Simulation summary

According to r2SCAN+rVV10, bis(ethylcyclopentadienyl)ruthenium adsorbed on a full inhibitor layer of benzaldehyde (bound by benzaldehyde → C7H5O* + ½ H2; 2.5 per nm²), less one molecule per cell, on clean Ru(0001) surface (cell footprint 1.57 nm²) has a shortest distance from the molecule's H to the surface's Ru of 2.86 Å, a height of the precursor's Ru above the undisturbed layer's top heavy atom of 2.9 Å and a net Bader charge of the adsorbed molecule of -0.02 e.